Within rev-vdW-DF2, the bond-breaking step O₃* → O₂* + O* on oxygen-precovered rhodium (211), 7.5 O nm⁻² (supercell area of 1.07 nm²) (remark: not checked against measurements; a stray imaginary mode, so a lower structure may lie near; an adsorbed state may be short-lived; it may split as it lands) is found to have a reaction energy with each species adsorbed separately of -1.88 eV.